Calculated properties

Within r2SCAN+rVV10 with HSE06 band edges, the Te_{i} defect in YCuTe2 (space group P3m1) (in the growth that favours it most) (remark: further charges may be stable) is found to have an E_f(q = 0, E_F = E_VBM) of 2.56 eV, an E_f(q = -1, E_F = E_VBM) of 4.04 eV and an E_f(q = -2, E_F = E_VBM) of 4.96 eV. Within r2SCAN with HSE06 band edges, the Cu_{i} defect in cuprite Cu2O (in the growth that favours it most) is found to have an E_f(q = +1, E_F = E_VBM) of 0.90 eV and an E_f(q = 0, E_F = E_VBM) of 2.78 eV. A random alloy of CoRuMnSn (space group Fm-3m) was studied in r2SCAN, where its mean absolute spin magnetic moment within Co atomic spheres equals 1.26 Bohr magnetons, its mean absolute spin magnetic moment within Ru atomic spheres equals 0.23 Bohr magnetons and its mean absolute spin magnetic moment within Mn atomic spheres equals 3.49 Bohr magnetons. Within r2SCAN, a neutral Zr vacancy in ZrCu12 (space group I4/mmm) (Zr-rich) is found to have a formation energy without structural relaxation of 2.96 eV and a change in total magnetic moment of 0.0 Bohr magnetons. A random alloy of NbSe0.5S1.5 (space group P63/mmc) was studied in r2SCAN+rVV10, where its mean absolute spin magnetic moment within Nb atomic spheres equals 0.42 Bohr magnetons. NbTe2 (space group P63/mmc) was studied in r2SCAN+rVV10, where its exfoliation energy per unit area equals 22.3 meV/Å^2, its energy per atom required to isolate a layer from the bulk equals 88 meV/atom and its IE (monolayer) equals 5.19 eV. The (10-11) surface of BaZnSi (space group P63/mmc) (ending in Ba over Zn and, on the other side, ending in Zn over Si) was studied in r2SCAN, where its average surface energy of the two slab faces equals 0.82 J/m2 and its average of the principal surface stresses (mean of both faces, tension positive) equals 0.3 N/m. The H_{i} defect in Cs3B6H12Se4Br (space group P63mc) was studied in r2SCAN with HSE06 band edges, where its ε(+1/-1) − E_v equals 2.40 eV and its E_c − ε(+1/-1) equals 3.22 eV. O vacancy hopping in BaLa2O4 (space group Pnma) (ion charge: -2, path: the easiest that leads in all three directions) was studied in r2SCAN on a learned potential's paths, where its migration barrier E_m for 3D percolation equals 0.99 eV. Within r2SCAN+rVV10, AgAu2F8 (space group P-1) is found to have a net spin moment of 0.00 μB per atom. A random alloy of Zr0.743Ce0.257O2 (space group Fm-3m) was studied in HSE06, where its theoretical VBM–CBM gap equals 3.67 eV. the (103) GdAu2Si2 surface (space group I4/mmm) (Au termination above Si) was studied in r2SCAN, where its m_loc of the uppermost Gd sites equals 7.08 Bohr magnetons. Within HSE06, the (010) Ca2MgCrN4 surface (space group Pmn21) (Ca2N2 termination above MgCr, from the bulk band edges) is found to have an electron affinity χ of 1.04 eV. The Ni_{Ta} defect in Ca2Ta2O7 (space group C2/m) was studied in r2SCAN with HSE06 band edges (remark: further charges may be stable), where its zero-phonon energy for electron capture at a centre of charge -1 equals 3.34 eV, its Franck–Condon relaxation energy on electron trapping by the -1 charge state equals 0.82 eV, its average vibrational quantum for electron capture by a centre of charge -1 equals 74 meV, its lower bound on the electron–phonon coupling strength (Huang–Rhys S) for electron capture at defect charge -1 equals 11.1, its classical electron capture barrier for charge state -1 equals 1.93 eV and its emission peak energy for radiative electron capture in charge state -1 equals 2.52 eV. Within r2SCAN with HSE06 band edges, interstitial S in Na6MgS4 (space group P63mc) is found to have a number of unpaired spins in charge state +2 of 0.00, a number of unpaired spins in charge state +1 of 1, a number of unpaired spins in charge state 0 of 0.00, a number of unpaired spins in charge state -1 of 1 and a number of unpaired spins in charge state -2 of 0.00. The Mg_{i} defect in MgMoO4·H2O (space group P-1) was studied in DD-RSH-CAM (remark: further charges may be stable), where its ε(+2/+1) − E_v equals 5.21 eV, its E_c − ε(+2/+1) equals 2.89 eV, its ε(+1/0) − E_v equals 5.68 eV and its E_c − ε(+1/0) equals 2.42 eV.